Simulation summary

Calculations on cubic CuHf4S8 (F-43m, #216) with DFT-r2SCAN yield an unscreened Drude plasma frequency ħω_p of 2.59 eV, an energy of the lowest plasmon mode of 0.88 eV, a photon-energy span of the clear window above the plasmon of 0.48 eV, a solar energy absorption of an opaque layer of 71 %, a visible light transmission (VLT) through a 10 nm film of 49 % and an average interband ε₂ between 800 and 2500 nm of 0.67.